DFT results

[TASK] arsenic vacancy near the interface between Al2O3 and Ga-terminated GaAs(001), 1.7 Å into the GaAs from interface 1, its upper cation-terminated (001) face against Al2O3 (remark: one site in one model; the defect moves or rebonds away from this site; includes a wider rearrangement of the stack; the same calculation in HSE06 missed its lab check): ε(-1/-3) − E_VBM, GaAs = 0.76 eV
[r²SCAN] interstitial H near the interface of HfO2 on Ga-terminated GaAs(001), 0.1 Å into the GaAs from interface 2, the lower cation-terminated (001) face of GaAs against HfO2, bonded to 1 O at charge +1, bonded to 1 Ga + 1 Hf at charge -1 (remark: one site in one model; the same calculation in HSE06 missed its lab check): ε(+1/-1) − E_VBM, GaAs = 0.72 eV
[HISS] As vacancy near the interface of pseudomorphic In0.5Ga0.5P on GaAs(001), interface 1, 2.1 Å into GaAs, 4×Ga coordination (remark: one site in one model; a metastable level in HSE06; the same calculation in HSE06 missed its lab check): ε(+3/+2) − E_VBM, GaAs = 0.24 eV, ε(+2/+1) − E_VBM, GaAs = 0.06 eV, ε(+1/0) − E_VBM, GaAs = 1.00 eV, ε(0/-1) − E_VBM, GaAs = 1.02 eV